First-principles data

Q: What does rev-vdW-DF2 give for splitting of BHOC(CH3)(CHC(CH3)(O))* on Mo(110) into co-product adsorbates acetylacetonate (acac*) and BH* (acac: acetylacetonate)?
A: The length of the breaking B-O bond in the transition state is 1.91 Å, the transition-state imaginary-mode wavenumber with immobile slab atoms, sign dropped is 340 cm⁻¹, the q_ads(TS), net Bader charge is -2.08 e and the ZPVE correction to the forward barrier height is -0.07 eV.

Q: What does rev-vdW-DF2 give for the reaction BOC(CF3)(CHC(CF3)(O))* → hfac* + B* on Rh(211) (hfac: hexafluoroacetylacetonate) (remark: the barrier may be too low, as DFT didn't follow the whole path)?
A: The length of the breaking B-O bond in the transition state is 2.39 Å, the transition-state imaginary-mode wavenumber with immobile slab atoms, sign dropped is 50 cm⁻¹, the q_ads(TS), net Bader charge is -0.53 e and the ZPVE correction to the forward barrier height is -0.03 eV.

Task: estimate the rev-vdW-DF2 result for OBO* → BO* + O* on Ir(111).
Answer: length of the breaking B-O bond in the transition state 1.88 Å, transition-state imaginary-mode wavenumber with immobile slab atoms, sign dropped 414 cm⁻¹, q_ads(TS), net Bader charge -0.69 e and ZPVE correction to the forward barrier height -0.05 eV

Q: What does rev-vdW-DF2 give for the surface reaction BO_ad → B_ad + O_ad on the Ni termination of δ-Ni2Si(100) (unit cell with b < a < c)?
A: The length of the breaking B-O bond in the transition state is 2.31 Å, the transition-state imaginary-mode wavenumber with immobile slab atoms, sign dropped is 110 cm⁻¹, the q_ads(TS), net Bader charge is -1.35 e and the ZPVE correction to the forward barrier height is -0.04 eV.

Q: What does rev-vdW-DF2 give for the reaction BOCH(CH2N(CH3)2)(CH3)* → dmap* + B* on Ni(111) (dmap: 1-dimethylamino-2-propoxide)?
A: The length of the breaking B-O bond in the transition state is 2.16 Å, the transition-state imaginary-mode wavenumber with immobile slab atoms, sign dropped is 103 cm⁻¹, the q_ads(TS), net Bader charge is -0.26 e and the ZPVE correction to the forward barrier height is -0.06 eV.

Q: What does rev-vdW-DF2 give for the decomposition of the BO adsorbate to B and O adatoms on ruthenium (10-15) (remark: the barrier may be too low, as DFT didn't follow the whole path)?
A: The length of the breaking B-O bond in the transition state is 2.32 Å, the transition-state imaginary-mode wavenumber with immobile slab atoms, sign dropped is 204 cm⁻¹, the q_ads(TS), net Bader charge is -0.72 e and the ZPVE correction to the forward barrier height is -0.03 eV.